{"formula": "zinc-blende ZnS", "sg": "F-43m", "case": "vacancy of Zn next to a vacancy of Zn, charge -2, atom: S with 1 S at 2.13 Å and 2 Zn at 2.38 Å, 1.7 Å from the defect", "xc": "r2SCAN ΔSCF", "remark": "such values missed their lab check, which had only other elements", "S 2p core-level binding energy shift from the defect-free crystal [eV]": -0.03, "initial-state term of ΔEB(S 2p) (defective minus perfect crystal) [eV]": -0.02, "ΔEB(S 2p) due to final-state effects (vs. the pristine host) [eV]": -0.01}
{"formula": "a-HfO₂/1L-MoS₂ heterostructure", "case": "S atom (bonded to 3 Mo at 2.35 to 2.37 Å; 3.1 Å from the defect's centre; 1.5 Å into the monolayer MoS2 from the other interface) at an S vacancy (charge -1; spin moment 1 μB; 1.5 Å into the monolayer MoS2 from the interface) in a stack", "xc": "r2SCAN ΔSCF on HSE06+D3(BJ) geometries", "remark": "atoms' shifts narrowly missed their lab check; one small model of the interface; the mean of any spin-split line", "S 2p XPS shift relative to the mean line of pristine monolayer MoS₂ [eV]": -0.54}